DFT results

Compound & Case & Functional & Remark & Vacancy-mechanism activation energy referenced to Ti self-diffusion, ΔE_m − E_b with E_b positive for attraction [eV] \\
\hline
Ga on Ti's site in amorphous TiB2 & mean over sites & PBEsol on r²SCAN geometries & not checked against measurements; a learned potential made the glass; some hops end in hardly any well; some hops differ from the host atom's; sites were chosen for an easy hop of the host's atom & -1.34 \\
Ti-site Pd in amorphous Ti₄₂Si₈N₅₀ & mean over sites & RPBE on r²SCAN geometries & not checked against measurements; a learned potential made the glass; other atoms move most in some hops; some hops differ from the host atom's; only 2 sites gave a value; sites were chosen for an easy hop of the host's atom & 0.03 \\
Zn on Ti's site in amorphous Ti42Si8N50 & mean over sites & PBEsol on r²SCAN geometries & not checked against measurements; a learned potential made the glass; other atoms move most in some hops; sites were chosen for an easy hop of the host's atom & -1.02 \\
Au on Ti's site in amorphous Ti38B25N37 & mean over sites & r²SCAN & not checked against measurements; a learned potential made the glass; some hops differ from the host atom's; only 2 sites gave a value; sites were chosen for an easy hop of the host's atom & -0.17 \\